First-principles data

## CdIn2GeO6 (space group R3)
hybrid DFT (HSE06) results
remark: doubtful
hole conductivity effective mass (directional harmonic mean): 1.897 m_e

## KS8 (space group I-4m2)
MACE-MPA-0 (machine-learned potential) results
average volume per atom: 32.7 Å³/atom

## Mg4Rh3Ir (space group R-3m, rhombohedral)
BEEF-vdW results
average volume per atom: 15.5 Å³/atom

## HfVSn (space group I4/mmm)
rev-vdW-DF2 results
electronic density of states near the Fermi level (within about 0.2 eV): 0.649 states/eV per atom

## Al4NAs3 (space group Pmm2, orthorhombic), on the lattice of Ga4NAs3
r2SCAN+D3(BJ) results
electronic density of states near the Fermi level (within about 0.2 eV): 0.020 states/eV per atom

## ZrPd2Au (space group I4/mmm, tetragonal)
PET-OMat-S (machine-learned potential) results
incompressibility: 161 GPa

## Ga2TeS (space group R3m)
DFT (LDA) results
hole conductivity effective mass (directional harmonic mean): 0.387 m_e

## Ca4AsTe2Cl (space group I4/mmm, tetragonal), on the lattice of Ca4SbTe2Cl
GLLB-SC results
computed band-gap energy: 3.41 eV

## Zn3S2Te (space group P3m1, trigonal)
DFT (r2SCAN) results
average volume per atom: 22.4 Å³/atom

## LuIr3B2 (space group P6/mmm, hexagonal)
optB88-vdW results
average volume per atom: 13.5 Å³/atom

## AuZn5 (space group P-62m, hexagonal)
r2SCAN+SOC results
average volume per atom: 14.5 Å³/atom

## Be2SnZn2S5 (space group Imm2)
DFT (r2SCAN) results
E_form: -0.86 eV/atom